Within PBEsol, intermetallic Sr2AgMg [Amm2] (on the lattice of Sr2AgZn) is found to have a λep of 0.214 and a 300 K electron mean free path of 10.97 nm. Within PBEsol, intermetallic TiMo2Cu [F-43m] (remark: doubtful) is found to have a λep of 1.197 and a 300 K electron mean free path of 1.407 nm. Zr2MoPd [Fm-3m] was studied in r2SCAN, where its λep equals 0.124 and its 300 K electron mean free path equals 16.41 nm. Within PBEsol, PdAl [Pm-3m] (on the lattice of PdCu) is found to have a λep of 0.358 and a 300 K electron mean free path of 18.21 nm. Within r2SCAN, Sc2Si3 (scandium silicide) [Fdd2] is found to have a λep of 0.372 and a 300 K electron mean free path of 5.711 nm. MgAuSb [F-43m] was studied in r2SCAN, where its λep equals 0.149 and its 300 K electron mean free path equals 21.16 nm. TaWMo2As4 (tantalum tungsten molybdenum arsenide) [Pmm2] (on the lattice of TaWMo2P4) was studied in PBEsol, where its λep equals 0.261 and its 300 K electron mean free path equals 8.809 nm. Cr3Si-type Ta3Pt was studied in PBEsol (remark: doubtful), where its λep equals 2.078 and its 300 K electron mean free path equals 0.793 nm.